Computed values

Compound	Symmetry	System	Theory	Volume [Å³ per atom]
ordered BeSnP$_{0.5}$As$_{1.5}$	C2, #5	(001) biaxial strain, ε = -1.5%	PET-OMAD-S (machine-learned potential)	21